Calculated properties

[DFT (LDA)] TiO2 (No. 227), -2.4% uniaxial strain along [001]: calculated smallest direct gap = 3.160 eV [experimental value: unstrained TiO2 (anatase, I41/amd): smallest direct gap 3.5 eV]
[PET-MAD-S 1.6 (machine-learned potential)] AlF3 (Pm-3m), +2% biaxial strain in the (001) plane: energy relative to the unstrained cell = 9.282 meV/atom, mean in-plane stress, positive in tension = 6.111 GPa
[DFT-r2SCAN] Mg3Hf2O7 (No. 36) (remark: doubtful): hole mass (harmonic mean over directions) = 1.073 m_e
[rev-vdW-DF2] ScGe2SbTe5 (No. 156): calculated smallest direct gap = 0.422 eV
[PET-OMat-S (machine-learned potential)] TiNb2MoCo8 (No. 115), -2% biaxial strain in the (100) plane: volume = 12 Å³/atom
[rev-vdW-DF2] SiGeC2 (P-6m2), -1.5% biaxial strain in the (10-10) plane: volume = 15 Å³/atom
[PBE+D3(BJ)] ordered Hf0.75Zr0.25S1.75Se0.25 (No. 8), -1.2% uniaxial strain along [010]: calculated band gap = 0.5 eV
[DFT-PBEsol] LaAgZnAs2 (No. 156), +1.8% shear strain between [1-100] and [0001] (remark: without LO-TO splitting): highest zone-center phonon = 198 cm-1
[DFT-PBEsol] β-NaS (No. 194), -3% biaxial strain in the (11-20) plane: electron effective mass = 0.60 m_e
[SevenNet-l3i5 (machine-learned potential)] PtNi3Si8 (No. 123): shear modulus (Hill average) = 22.20 GPa, Young's modulus (Hill average) = 63.72 GPa, elastic constant C11 = 201.8 GPa, elastic constant C12 = 127.5 GPa, elastic constant C13 = 155.0 GPa, elastic constant C33 = 201.2 GPa
[SevenNet-0 (machine-learned potential)] ZrGe3O8 (No. 10): formation energy = -2.0 eV/atom
[PBE+D3(BJ)] SnSSe (No. 8), +1.2% biaxial strain in the (100) plane: energy relative to the unstrained cell = 1.513 meV/atom, mean in-plane stress, positive in tension = 0.837 GPa